When a tetragonal P4mm PbTiO3(001) ferroelectric capacitor with Ir(001) electrodes under short-circuit boundary conditions (17 cation planes thick, ending in PbO, fcc Ir strained to fit the film, abrupt single-domain model, at the interface that the polarization points toward) is calculated with r²SCAN+rVV10 (remark: not checked against measurements), the interface distance d from the film's terminal cations to the electrode's first atomic layer is 2.71 angstrom, the interface-plane rumpling on the electrode side is 0.03 angstrom, the net charge of the nearer electrode half by Bader partitioning, normalised to interface area is -1.89 e/nm², the average Bader charge per O atom in the film's outermost O layer is -1.15 e and the maximum protrusion of film oxygen beyond the film's outermost cations is -0.53 angstrom.
We ran r²SCAN+rVV10 on a shorted metal-ferroelectric-metal structure of Pca2_1 Hf0.5Zr0.5O2(001) with N-terminated TaN(111) as top and bottom electrodes (8 cation planes thick, ordered alloy, rock-salt TaN strained to fit the film, abrupt single-domain model, polarization counted from cubic fluorite, polarity named as it started, at the interface that the polarization points toward) (remark: not checked against measurements; the film didn't stay uniform, so its phase and any polarization are only the starting ones; an electrode reconstructed; the film reconstructed here) and found that its interface distance d from the film's terminal cations to the electrode's first atomic layer is 1.88 angstrom, its interface-plane rumpling on the electrode side is 0.35 angstrom, its net charge of the nearer electrode half by Bader partitioning, normalised to interface area is -3.94 e/nm², its average Bader charge per O atom in the film's outermost O layer is -1.27 e and its maximum protrusion of film oxygen beyond the film's outermost cations is 0.23 angstrom.
When a short-circuited metal-ferroelectric-metal capacitor of P4mm PbTiO3(001) with SrO-terminated SrRuO3(001) as the metal (25 cation planes thick, ending in TiO2, cubic perovskite SrRuO3 strained to fit the film, abrupt single-domain model, at the interface that the polarization points away from) is calculated with r²SCAN+rVV10 (remark: not checked against measurements), the interface distance d from the film's terminal cations to the electrode's first atomic layer is 2.07 angstrom, the interface-plane rumpling on the electrode side is 0.25 angstrom, the net charge of the nearer electrode half by Bader partitioning, normalised to interface area is 2.53 e/nm², the average Bader charge per O atom in the film's outermost O layer is -1.29 e and the maximum protrusion of film oxygen beyond the film's outermost cations is 0.24 angstrom.
We ran r²SCAN+rVV10 on a shorted parallel-plate capacitor made of (0001)-oriented WZ AlN and (100)-oriented, oxygen-terminated IrO2 electrodes (8 cation planes thick, rutile IrO2 strained to fit the film, single domain, at the interface that the polarization points toward) (remark: not checked against measurements; an electrode reconstructed; an interface reacted) and found that its interface distance d from the film's terminal cations to the electrode's first atomic layer is 1.16 angstrom, its interface-plane rumpling on the electrode side is 2.51 angstrom, its net charge of the nearer electrode half by Bader partitioning, normalised to interface area is -8.35 e/nm², its average Bader charge per N atom in the film's outermost N layer is -2.23 e and its maximum protrusion of film nitrogen beyond the film's outermost cations is 1.55 angstrom.
We ran r²SCAN+rVV10 on a short-circuited Rh(111)/Hf0.5Zr0.5O2(111)/Rh(111) capacitor with the film in the ferroelectric Pca2_1 phase (4 cation planes thick, ordered alloy, fcc Rh strained to fit the film, abrupt single-domain model, polarization counted from cubic fluorite, at the interface that the polarization points away from) (remark: not checked against measurements) and found that its interface distance d from the film's terminal cations to the electrode's first atomic layer is 2.87 angstrom, its interface-plane rumpling on the electrode side is 0.13 angstrom, its net charge of the nearer electrode half by Bader partitioning, normalised to interface area is 0.95 e/nm², its average Bader charge per O atom in the film's outermost O layer is -1.22 e and its maximum protrusion of film oxygen beyond the film's outermost cations is 0.99 angstrom.
When a shorted capacitor of wurtzite Al0.67Sc0.33N (0001) between Ti-ended TiN(111) electrodes (8 cation planes thick, ordered alloy with zigzag chains of the rarer cation, rock-salt TiN strained to fit the film, abrupt single-domain model, at the interface that the polarization points away from) is calculated with r²SCAN+rVV10 (remark: not checked against measurements; the electrode is strained by up to 5.6%), the interface distance d from the film's terminal cations to the electrode's first atomic layer is 2.47 angstrom, the interface-plane rumpling on the electrode side is 0.09 angstrom, the net charge of the nearer electrode half by Bader partitioning, normalised to interface area is 5.96 e/nm², the average Bader charge per N atom in the film's outermost N layer is -2.18 e and the maximum protrusion of film nitrogen beyond the film's outermost cations is 0.86 angstrom.
We ran r²SCAN+rVV10 on a shorted metal-ferroelectric-metal structure of Pca2_1 Hf0.5Zr0.5O2(001) with Ti-terminated TiN(111) as top and bottom electrodes (6 cation planes thick, ordered alloy, rock-salt TiN strained to fit the film, abrupt single-domain model, polarization counted from cubic fluorite, at the interface that the polarization points toward) (remark: not checked against measurements; the film became distorted at an interface; the film reconstructed here) and found that its interface distance d from the film's terminal cations to the electrode's first atomic layer is 2.64 angstrom, its interface-plane rumpling on the electrode side is 0.21 angstrom, its net charge of the nearer electrode half by Bader partitioning, normalised to interface area is 5.90 e/nm², its average Bader charge per O atom in the film's outermost O layer is -1.41 e and its maximum protrusion of film oxygen beyond the film's outermost cations is 1.55 angstrom.
When a wurtzite-phase Al0.67Sc0.33N(0001) layer between two molybdenum (110) contacts held at the same potential (8 cation planes thick, ordered alloy with zigzag chains of the rarer cation, bcc Mo strained to fit the film, abrupt single-domain model, with 2/3 N added for each outermost cation at its top interface, polarized away from the top interface, at the interface that the polarization points away from) is calculated with r²SCAN+rVV10 (remark: not checked against measurements; an electrode reconstructed), the interface distance d from the film's terminal cations to the electrode's first atomic layer is 2.93 angstrom, the interface-plane rumpling on the electrode side is 1.31 angstrom, the net charge of the nearer electrode half by Bader partitioning, normalised to interface area is 11.88 e/nm², the average Bader charge per N atom in the film's outermost N layer is -1.72 e and the maximum protrusion of film nitrogen beyond the film's outermost cations is 3.78 angstrom.
When a tetragonal P4mm BaTiO3(001) ferroelectric capacitor with V(001) electrodes under short-circuit boundary conditions (17 cation planes thick, ending in TiO2, bcc V strained to fit the film, abrupt single-domain model, at the interface that the polarization points toward) is calculated with r²SCAN+rVV10 (remark: not checked against measurements; the electrode is strained by up to 5.9%), the interface distance d from the film's terminal cations to the electrode's first atomic layer is 1.93 angstrom, the interface-plane rumpling on the electrode side is 0.00 angstrom, the net charge of the nearer electrode half by Bader partitioning, normalised to interface area is 3.64 e/nm², the average Bader charge per O atom in the film's outermost O layer is -1.30 e and the maximum protrusion of film oxygen beyond the film's outermost cations is 0.00 angstrom.
When a short-circuited Pt(111)/Hf0.5Zr0.5O2(111)/Pt(111) capacitor with the film in the ferroelectric Pca2_1 phase (4 cation planes thick, ordered alloy, fcc Pt strained to fit the film, abrupt single-domain model, polarization counted from cubic fluorite, at the interface that the polarization points toward) is calculated with r²SCAN+rVV10 (remark: not checked against measurements; an electrode reconstructed), the interface distance d from the film's terminal cations to the electrode's first atomic layer is 2.78 angstrom, the interface-plane rumpling on the electrode side is 0.31 angstrom, the net charge of the nearer electrode half by Bader partitioning, normalised to interface area is -1.71 e/nm², the average Bader charge per O atom in the film's outermost O layer is -1.24 e and the maximum protrusion of film oxygen beyond the film's outermost cations is 0.83 angstrom.
We ran r²SCAN+rVV10 on wurtzite Al0.75Sc0.25N(0001) sandwiched between short-circuited Zr-terminated ZrB2(0001) electrodes (8 cation planes thick, ordered alloy with zigzag chains of the rarer cation, AlB2-type ZrB2 strained to fit the film, abrupt single-domain model, at the interface that the polarization points away from) (remark: not checked against measurements) and found that its interface distance d from the film's terminal cations to the electrode's first atomic layer is 2.39 angstrom, its interface-plane rumpling on the electrode side is 0.01 angstrom, its net charge of the nearer electrode half by Bader partitioning, normalised to interface area is 6.67 e/nm², its average Bader charge per N atom in the film's outermost N layer is -2.25 e and its maximum protrusion of film nitrogen beyond the film's outermost cations is 0.72 angstrom.
We ran r²SCAN+rVV10 on a shorted capacitor of tetragonal (P4mm) PbZr0.5Ti0.5O3 (001) between SrO-ended SrIrO3(001) electrodes (17 cation planes thick, ending in (Zr,Ti)O2, ordered alloy, cubic perovskite SrIrO3 strained to fit the film, abrupt single-domain model, at the interface that the polarization points toward) (remark: not checked against measurements) and found that its interface distance d from the film's terminal cations to the electrode's first atomic layer is 2.04 angstrom, its interface-plane rumpling on the electrode side is 0.38 angstrom, its net charge of the nearer electrode half by Bader partitioning, normalised to interface area is -0.49 e/nm², its average Bader charge per O atom in the film's outermost O layer is -1.32 e and its maximum protrusion of film oxygen beyond the film's outermost cations is -0.25 angstrom.
We ran r²SCAN+rVV10 on an orthorhombic (Pca2_1) Hf0.5Zr0.5O2(111) ferroelectric capacitor with Ru(0001) electrodes at zero bias (6 cation planes thick, ordered alloy, hcp Ru strained to fit the film, abrupt single-domain model, polarization counted from cubic fluorite, with 1/2 O removed and 1/2 N added for each outermost cation at its top interface, polarized toward the top interface, at the interface that the polarization points toward) (remark: not checked against measurements) and found that its interface distance d from the film's terminal cations to the electrode's first atomic layer is 2.59 angstrom, its interface-plane rumpling on the electrode side is 0.13 angstrom, its net charge of the nearer electrode half by Bader partitioning, normalised to interface area is 0.55 e/nm², its average Bader charge per N atom in the film's outermost N layer is -1.34 e, its average Bader charge per O atom in the film's outermost O layer is -1.29 e and its maximum protrusion of film nitrogen beyond the film's outermost cations is 1.26 angstrom.
When a shorted capacitor of wurtzite Al0.67Sc0.33N (0001) between Al(111) electrodes (8 cation planes thick, ordered alloy with zigzag chains of the rarer cation, fcc Al strained to fit the film, abrupt single-domain model, with 2/3 N added for each outermost cation at its top interface, polarized away from the top interface, at the interface that the polarization points toward) is calculated with r²SCAN+rVV10 (remark: not checked against measurements; an electrode reconstructed), the interface distance d from the film's terminal cations to the electrode's first atomic layer is 2.69 angstrom, the interface-plane rumpling on the electrode side is 0.05 angstrom, the net charge of the nearer electrode half by Bader partitioning, normalised to interface area is -2.61 e/nm², the average Bader charge per N atom in the film's outermost N layer is -2.24 e and the maximum protrusion of film nitrogen beyond the film's outermost cations is -0.51 angstrom.
We ran r²SCAN+rVV10 on an orthorhombic (Pca2_1) Hf0.5Zr0.5O2(001) ferroelectric capacitor with Mo(110) electrodes at zero bias (8 cation planes thick, ordered alloy, bcc Mo strained to fit the film, abrupt single-domain model, polarization counted from cubic fluorite, with Nb in place of all the outermost cations and 1/2 O added for each outermost cation at its top interface, polarized toward the top interface, at the interface that the polarization points away from) (remark: not checked against measurements) and found that its interface distance d from the film's terminal cations to the electrode's first atomic layer is 2.79 angstrom, its interface-plane rumpling on the electrode side is 0.27 angstrom, its net charge of the nearer electrode half by Bader partitioning, normalised to interface area is 3.07 e/nm², its average Bader charge per O atom in the film's outermost O layer is -1.24 e and its maximum protrusion of film oxygen beyond the film's outermost cations is 1.48 angstrom.
We ran r²SCAN+rVV10 on a shorted capacitor of wurtzite AlN (0001) between Mo(111) electrodes (8 cation planes thick, bcc Mo strained to fit the film, abrupt single-domain model, at the interface that the polarization points away from) (remark: not checked against measurements; an electrode reconstructed) and found that its interface distance d from the film's terminal cations to the electrode's first atomic layer is 2.34 angstrom, its interface-plane rumpling on the electrode side is 0.22 angstrom, its net charge of the nearer electrode half by Bader partitioning, normalised to interface area is 3.84 e/nm², its average Bader charge per N atom in the film's outermost N layer is -2.16 e and its maximum protrusion of film nitrogen beyond the film's outermost cations is 0.65 angstrom.
We ran r²SCAN+rVV10 on a shorted ferroelectric capacitor with P4mm PbTiO3(001) meeting the terminal Ir plane of IrAl(001) at both interfaces (16 cation planes thick, ending in TiO2 below and PbO above, CsCl-type IrAl strained to fit the film, abrupt single-domain model, polarized away from the top interface, at the interface that the polarization points toward) (remark: not checked against measurements; the electrode is strained by up to 8.3%) and found that its interface distance d from the film's terminal cations to the electrode's first atomic layer is 1.88 angstrom, its interface-plane rumpling on the electrode side is 0.01 angstrom, its net charge of the nearer electrode half by Bader partitioning, normalised to interface area is -1.00 e/nm², its average Bader charge per O atom in the film's outermost O layer is -1.18 e and its maximum protrusion of film oxygen beyond the film's outermost cations is -0.28 angstrom.
When a shorted capacitor of wurtzite AlN (0001) between Ti-ended TiN(111) electrodes (6 cation planes thick, rock-salt TiN strained to fit the film, abrupt single-domain model, at the interface that the polarization points toward) is calculated with r²SCAN+rVV10 (remark: not checked against measurements; the film reconstructed here), the interface distance d from the film's terminal cations to the electrode's first atomic layer is 2.26 angstrom, the interface-plane rumpling on the electrode side is 0.00 angstrom, the net charge of the nearer electrode half by Bader partitioning, normalised to interface area is 4.60 e/nm², the average Bader charge per N atom in the film's outermost N layer is -2.41 e and the maximum protrusion of film nitrogen beyond the film's outermost cations is -0.63 angstrom.
When an orthorhombic (Pca2_1) Hf0.5Zr0.5O2(001) ferroelectric capacitor with W(110) electrodes at zero bias (8 cation planes thick, ordered alloy, bcc W strained to fit the film, abrupt single-domain model, polarization counted from cubic fluorite, with W in place of all the outermost cations and 1 O added for each outermost cation at its top interface, polarized away from the top interface, at the interface that the polarization points away from) is calculated with r²SCAN+rVV10 (remark: not checked against measurements; the film became distorted at an interface; the film reconstructed here), the interface distance d from the film's terminal cations to the electrode's first atomic layer is 2.70 angstrom, the interface-plane rumpling on the electrode side is 0.46 angstrom, the net charge of the nearer electrode half by Bader partitioning, normalised to interface area is 6.68 e/nm², the average Bader charge per O atom in the film's outermost O layer is -1.08 e and the maximum protrusion of film oxygen beyond the film's outermost cations is 1.14 angstrom.
We ran r²SCAN+rVV10 on wurtzite Al0.75Sc0.25N(0001) sandwiched between short-circuited Ti-terminated TiB2(0001) electrodes (8 cation planes thick, ordered alloy with zigzag chains of the rarer cation, AlB2-type TiB2 strained to fit the film, abrupt single-domain model, at the interface that the polarization points toward) (remark: not checked against measurements; the electrode is strained by up to 6.8%) and found that its interface distance d from the film's terminal cations to the electrode's first atomic layer is 2.22 angstrom, its interface-plane rumpling on the electrode side is 0.06 angstrom, its net charge of the nearer electrode half by Bader partitioning, normalised to interface area is 3.10 e/nm², its average Bader charge per N atom in the film's outermost N layer is -2.29 e and its maximum protrusion of film nitrogen beyond the film's outermost cations is -0.38 angstrom.
When a shorted capacitor of wurtzite GaN (0001) between O-ended RuO2(101) electrodes (8 cation planes thick, rutile RuO2 strained to fit the film, single domain, at the interface that the polarization points toward) is calculated with r²SCAN+rVV10 (remark: not checked against measurements; the electrode is strained by up to 5.2%; an electrode reconstructed; an interface reacted), the interface distance d from the film's terminal cations to the electrode's first atomic layer is 1.74 angstrom, the interface-plane rumpling on the electrode side is 0.09 angstrom, the net charge of the nearer electrode half by Bader partitioning, normalised to interface area is -4.08 e/nm², the average Bader charge per N atom in the film's outermost N layer is -1.59 e and the maximum protrusion of film nitrogen beyond the film's outermost cations is -0.50 angstrom.
When a shorted parallel-plate capacitor made of (0001)-oriented WZ AlN and (111)-oriented, silicon-terminated CoSi2 electrodes (8 cation planes thick, fluorite-type CoSi2 strained to fit the film, abrupt single-domain model, at the interface that the polarization points toward) is calculated with r²SCAN+rVV10 (remark: not checked against measurements; an electrode reconstructed), the interface distance d from the film's terminal cations to the electrode's first atomic layer is 2.22 angstrom, the interface-plane rumpling on the electrode side is 0.08 angstrom, the net charge of the nearer electrode half by Bader partitioning, normalised to interface area is -5.31 e/nm², the average Bader charge per N atom in the film's outermost N layer is -2.39 e and the maximum protrusion of film nitrogen beyond the film's outermost cations is -0.57 angstrom.
We ran r²SCAN+rVV10 on a wurtzite-phase GaN(0001) layer between two silver (111) contacts held at the same potential (8 cation planes thick, fcc Ag strained to fit the film, abrupt single-domain model, at the interface that the polarization points toward) (remark: not checked against measurements) and found that its interface distance d from the film's terminal cations to the electrode's first atomic layer is 2.41 angstrom, its interface-plane rumpling on the electrode side is 0.15 angstrom, its net charge of the nearer electrode half by Bader partitioning, normalised to interface area is -1.69 e/nm², its average Bader charge per N atom in the film's outermost N layer is -1.57 e and its maximum protrusion of film nitrogen beyond the film's outermost cations is -0.67 angstrom.
When a wurtzite-phase AlN(0001) layer between two iridium (001) contacts held at the same potential (8 cation planes thick, fcc Ir strained to fit the film, abrupt single-domain model, at the interface that the polarization points toward) is calculated with r²SCAN+rVV10 (remark: not checked against measurements), the interface distance d from the film's terminal cations to the electrode's first atomic layer is 2.47 angstrom, the interface-plane rumpling on the electrode side is 0.06 angstrom, the net charge of the nearer electrode half by Bader partitioning, normalised to interface area is -6.35 e/nm², the average Bader charge per N atom in the film's outermost N layer is -2.37 e and the maximum protrusion of film nitrogen beyond the film's outermost cations is -0.61 angstrom.